Computed values

Calculations on La4PdPTe2 (space group P2/m, monoclinic) with r2SCAN+rVV10 yield a wavelength (dip in reflectance) of 420 nm and a reflectance (dip in reflectance) of 29 %.
With r²SCAN, we obtain for ZrGa2Al6 (space group C2/m, monoclinic) a wavelength (dip in reflectance) of 700 nm and a reflectance (dip in reflectance) of 69 %.
With r²SCAN, we obtain for BaPtGe (space group P2_13, cubic) a wavelength (dip in reflectance) of 640 nm and a reflectance (dip in reflectance) of 41 %.
With r²SCAN, we obtain for SnGe3 (space group P-4m2, tetragonal) a wavelength (dip in reflectance) of 510 nm and a reflectance (dip in reflectance) of 42 %.
Calculations on Ti5PtSb3 (space group P63/mcm) with r²SCAN yield a wavelength (dip in reflectance) of 410 nm and a reflectance (dip in reflectance) of 41 %.
Calculations on CaMgAl (space group Imma) with r²SCAN yield a wavelength (dip in reflectance) of 700 nm and a reflectance (dip in reflectance) of 66 %.
With r²SCAN, we obtain for Y4TaN5 (space group I4, tetragonal) a wavelength (dip in reflectance) of 530 nm and a reflectance (dip in reflectance) of 5 %.
With r²SCAN, we obtain for MgAuP (space group P3m1, trigonal) a wavelength (dip in reflectance) of 730 nm and a reflectance (dip in reflectance) of 25 %.
Calculations on anti-CdI2-type Ti2O with r²SCAN yield a wavelength (dip in reflectance) of 400 nm and a reflectance (dip in reflectance) of 43 %.
Calculations on Sc4Fe7Ge6 (space group Im-3m) with r²SCAN yield a wavelength (dip in reflectance) of 420 nm and a reflectance (dip in reflectance) of 42 %.
Calculations on La3Rh3Ga (space group Cmcm, orthorhombic) with r²SCAN yield a wavelength (dip in reflectance) of 400 nm and a reflectance (dip in reflectance) of 49 %.
Calculations on HfSnBi (space group P4/nmm, tetragonal) with r2SCAN+rVV10 yield a wavelength (dip in reflectance) of 740 nm and a reflectance (dip in reflectance) of 45 %.
Calculations on KCu4Sb2 (space group R-3m, rhombohedral) with r²SCAN yield a wavelength (dip in reflectance) of 610 nm and a reflectance (dip in reflectance) of 33 %.
Calculations on La2Pt3CuSn4 (space group P-4m2, tetragonal) with r²SCAN yield a wavelength (dip in reflectance) of 420 nm and a reflectance (dip in reflectance) of 37 %.
Calculations on La2Au3ZnAl4 (space group P-4m2) with r²SCAN yield a wavelength (dip in reflectance) of 600 nm and a reflectance (dip in reflectance) of 48 %.
With r²SCAN, we obtain for NbNiRuRh (space group Pmmm) a wavelength (dip in reflectance) of 410 nm and a reflectance (dip in reflectance) of 62 %.
Calculations on La2Pt4Sn3Ge (space group P-4m2) with r²SCAN yield a wavelength (dip in reflectance) of 430 nm and a reflectance (dip in reflectance) of 35 %.
Calculations on SmRhIn (space group P-62m) with r²SCAN yield a wavelength (dip in reflectance) of 650 nm and a reflectance (dip in reflectance) of 47 %.
With r²SCAN, we obtain for Na3Ba(O2)4 (space group I4/mmm, tetragonal) a wavelength (dip in reflectance) of 520 nm and a reflectance (dip in reflectance) of 2 %.
With r²SCAN, we obtain for CaLaPd5Ga2 (space group P4/mmm) a wavelength (dip in reflectance) of 660 nm and a reflectance (dip in reflectance) of 48 %.
With r²SCAN, we obtain for Ba2Ga2Ge2P (space group C2/m, monoclinic) a wavelength (dip in reflectance) of 480 nm and a reflectance (dip in reflectance) of 46 %.
With r²SCAN, we obtain for Rh2Ga3 (space group I4/mmm, tetragonal) a wavelength (dip in reflectance) of 580 nm and a reflectance (dip in reflectance) of 41 %.
Calculations on Ca2PdGa10 (space group I4/mmm, tetragonal) with r²SCAN yield a wavelength (dip in reflectance) of 740 nm and a reflectance (dip in reflectance) of 54 %.
Calculations on Ti3GaH (space group Pm-3m) with r²SCAN yield a wavelength (dip in reflectance) of 440 nm and a reflectance (dip in reflectance) of 46 %.